DFT results

r²SCAN run on SrCdOS in P63mc, #186 finished: mass density = 4.77 g/cm3, decomposition energy (negative if stable) = -18 meV per atom, E_coh = 4.08 eV per atom